With HSE06 hybrid DFT, we obtain for the HfPt3Pd4 (010) surface [Immm, no. 71] (9.9-Å-thick slab) a work function of 4.85 eV.